gamma-brass Co$_{2}$Zn$_{11}$ was studied in r2SCAN, where its average Bader volume of Co equals 12.8 Å3 and its average Bader volume of Zn equals 13.3 Å3.
Within r2SCAN, YScW2C3 (Cm) is found to have an average Bader volume of Y of 13.7 Å3, an average Bader volume of Sc of 10.4 Å3, an average Bader volume of W of 17.2 Å3 and an average Bader volume of C of 13.1 Å3.
Within r2SCAN+rVV10, Cd1 Cl4 Ga1 (P$\bar{1}$) is found to have an average Bader volume of Cd of 24.3 Å3, an average Bader volume of Ga of 10.7 Å3 and an average Bader volume of Cl of 31.3 Å3.
Within r2SCAN, Hf2 V1 Zn1 (P4/mmm) is found to have an average Bader volume of Hf of 17.7 Å3, an average Bader volume of V of 18.2 Å3 and an average Bader volume of Zn of 19.5 Å3.
SrNi2 (C2/m) was studied in r2SCAN, where its average Bader volume of Sr equals 19.3 Å3 and its average Bader volume of Ni equals 19.3 Å3.
Within r2SCAN, B1 Pd4 Sr1 (Pnma) is found to have an average Bader volume of Sr of 17.8 Å3, an average Bader volume of Pd of 18.8 Å3 and an average Bader volume of B of 7.2 Å3.
Within r2SCAN, Au1 Ir1 Sc2 (P4/mmm) is found to have an average Bader volume of Sc of 10.2 Å3, an average Bader volume of Ir of 26.4 Å3 and an average Bader volume of Au of 24.9 Å3.
Within r2SCAN, Si3 Ti13 (Pmm2) is found to have an average Bader volume of Ti of 14.3 Å3 and an average Bader volume of Si of 23.5 Å3.